Computed values

* LaPd7As2 (space group I4/mmm), (100) surface, slab thickness = 8.3 Å: HISS E_vac − E_F 4.08 eV